{"formula": "methylated a-SiO2 slab modeling SiOCH, bearing 2.8 Si-CH3 groups and 1.4 OH groups per nm²", "case": "H2O adsorbed on a full inhibitor layer of (dimethylamino)trimethylsilane (bound by SiMe3(NMe2) + H* → SiC3H9* + C2H7N; 0.7 per nm²), in-plane cell area 1.45 nm², pressure of the gas 10 Pa", "xc": "transition-state theory on HSE06-D3(BJ)//r2SCAN+rVV10", "remark": "r2SCAN+rVV10 missed its lab check on layers' densities and losses; one patch of a glass that a learned potential made; the slab may have a lower form", "log10 of the equilibrium fractional coverage by the intact molecule at 250 °C, ignoring reactions": -7.9}